Computed values

Ir2MnHf3 (Cmmm, no. 65) by r2SCAN → density 16.09 g/cm³, energy above competing phases 43 meV/atom, cohesive energy 6.83 eV/atom, states at Fermi level 0.28 per eV per atom
ScCuTe2 (P3m1, no. 156) by r2SCAN+rVV10 → density 5.91 g/cm³, cohesive energy 4.23 eV/atom
α-quartz SiO2 (P3221) by r2SCAN → density 2.64 g/cm³, energy above competing phases -390 meV/atom, cohesive energy 6.47 eV/atom; vs expt.: density 2.648 g/cm³ (α-quartz), cohesive energy 6.3861 eV per atom (α-quartz, 0 K)
CrMgLa2O6 (P2_1/c, no. 14) by PBE → density 6.19 g/cm³, energy above competing phases 7 meV/atom, cohesive energy 6.16 eV/atom, states at Fermi level 0.71 per eV per atom